Formula  Symmetry  Functional  Remark  Energy of mixing from Rb6Au4BrCl and K6Au4BrCl in the I4/mmm structure [meV/atom]
ordered Rb2KAu2Br0.5Cl0.5  Imm2  r²SCAN+D4  doubtful: it includes the strain energy of another functional's geometry  4.166